First-principles data

Task: estimate the DFT-LDA result for ordered CoSn₁.₅Si₀.₅ (Pn3̄m).
Answer: formation enthalpy -0.1 eV/atom